| compound | space group | case | theory | remark | lowest q = 0 optical phonon frequency ν_opt (minus sign if imaginary) [cm^-1] |
|---|---|---|---|---|---|
| BTaC2 | R3m | - | MACE-MPA-0 (machine-learned potential) | doubtful: it relaxed to a cell whose proportions differ from the given one's by over 8% | -90.44 |
| YSi2TaO8 | I-4 | - | MACE-MPA-0 (machine-learned potential) | - | 154.7 |
| TiNb₂Si₆ | C222, No. 21 | - | PET-OMAD-S (machine-learned potential) | - | 132.8 |
| Hf₂V | P6̄m2, No. 187 | - | SevenNet-0 (machine-learned potential) | - | -79.11 |
| ordered Cd₀.₂₅Zn₀.₇₅O | P3m1, No. 156 | cell parameters taken from MgZn₃O₄ | DFT-PBEsol | - | 22.49 |
| CdAl₂SnO₆ | P3̄m1, No. 164 | under biaxial strain of +1.5% in the (0001) plane | MACE-MPA-0+D3(BJ) (machine-learned potential) | - | 69.66 |
| NaYSe₂ | R3̄m, No. 166 | cell parameters taken from NaYS₂ | DFT-PBE | - | 142.7 |
| A15 V₃Si | Pm3̄n, No. 223 | cell parameters taken from V₃Ge | DFT-PBEsol | - | 86.14 |